DFT results

| Formula | Symmetry | Theory | Result |
|---|---|---|---|
| Cs<sub>2</sub>AuInBr<sub>6</sub> | #31 | DFT (PBE) | average electron effective mass 0.48 m_0 |
| MgIn<sub>3</sub> | #139 | PBE+D3(BJ) | cell volume per atom 24.0 Å^3/atom |